Computed values

compound  symmetry  case  theory  result
Ni₃PdIn₂  I4mm  -  PBEsol  near-Fermi-level density of states (DOS, window half-width ≈ 0.2 eV) 0.521 states/eV per atom
MoFe6Co  P-6m2  -  vdW-DF-cx  near-Fermi-level density of states (DOS, window half-width ≈ 0.2 eV) 1.176 states/eV per atom
MgCuO₂  P4/mmm  -  PBE+D3(BJ)  near-Fermi-level density of states (DOS, window half-width ≈ 0.2 eV) 0.178 states/eV per atom; average electron speed at the Fermi level 6.403 10⁵ m/s
Re₅Ni  Cmmm  at 7.5 GPa  SCAN  near-Fermi-level density of states (DOS, window half-width ≈ 0.2 eV) 0.693 states/eV per atom